Computed values

We ran HSE06 on the (11-20) surface of Ti4C2SSe [P-6m2] (8.0 Å film) (remark: doubtful: it includes the strain energy of another functional's geometry) and found that its surface energy is 2.20 J/m2. We ran r2SCAN on the (001) surface of monoclinic AlNbO4 [C2/m] (12.3 Å film) and found that its surface energy is 0.89 J/m2.